When the vacancy–In complex (Va_Si–In_Si) in Si (silicon) (charge -1, spin 1, about D3d symmetry, nucleus: Si with 4 Si at 2.36 to 2.38 Å, 3.94 Å from the atom with the most spin, mean of 6 alike) is calculated with r²SCAN on HSE06 geometries (remark: the isotropic part lacks core polarization), the A_iso(²⁹Si) is -6.05 MHz and the axial component b of the ²⁹Si hyperfine tensor (A∥ = a + 2b) is -0.92 MHz.
We ran DD-PBE0 on HSE06 geometries on F on the C site in 4H-silicon carbide (4H polytype, charge 0, spin 1/2, on the quasi-cubic site of C, about Cs symmetry, nucleus: Si with 4 C at 1.88 to 1.89 Å, 4.93 Å from the atom with the most spin, mean of 2 alike) (remark: the isotropic part lacks core polarization) and found that its A_iso(²⁹Si) is -21.8 MHz and its axial component b of the ²⁹Si hyperfine tensor (A∥ = a + 2b) is -1.18 MHz.
We ran PBEsol on HSE06 geometries on As on the Si site in α-quartz silicon dioxide (charge 0, spin 1/2, about C2 symmetry, nucleus: Si with 4 O at 1.61 to 1.63 Å, 3.13 Å from the atom with the most spin, mean of 2 alike) (remark: this charge is never the stable one; the isotropic part lacks core polarization) and found that its A_iso(²⁹Si) is -0.66 MHz and its axial component b of the ²⁹Si hyperfine tensor (A∥ = a + 2b) is 0.33 MHz.
When Pt on the Si site in β-silicon nitride (P6₃/m, hexagonal) (charge -3, spin 1/2, about C1 symmetry, nucleus: Si with 4 N at 1.70 to 1.76 Å, 2.84 Å from the atom with the most spin) is calculated with hybrid DFT (HSE06) (remark: the isotropic part lacks core polarization), the A_iso(²⁹Si) is 5.72 MHz and the axial component b of the ²⁹Si hyperfine tensor (A∥ = a + 2b) is -0.55 MHz.
When a vacancy of Si next to interstitial H in zinc-blende SiGe (F-43m) (an ordered alloy, charge -2, spin 1/2, about Cs symmetry, nucleus: Si with 4 Ge at 2.40 Å, 6.19 Å from the atom with the most spin, mean of 2 alike) is calculated with PBEsol on HSE06 geometries (remark: the isotropic part lacks core polarization), the A_iso(²⁹Si) is -7.37 MHz and the axial component b of the ²⁹Si hyperfine tensor (A∥ = a + 2b) is -0.84 MHz.